Calculated properties

With HSE06 on r²SCAN geometries, we obtain for an O atom (bonded to 1 In, 1 Ga and 1 Zn; 2.95 Å from the defect) at interstitial H (charge -1; as H on metal; nearest metals In at 1.8 Å, Ga at 2.7 Å, Zn at 2.8 Å, Ga at 3.1 Å and In at 3.3 Å) in low-density a-InGaZnO4 model with ρ = 4.75 g·cm⁻³ (remark: such values missed their lab check; a learned potential made the glass; usually not the lowest form at this charge) a ¹⁷O quadrupolar coupling constant C_Q of 6.00 MHz.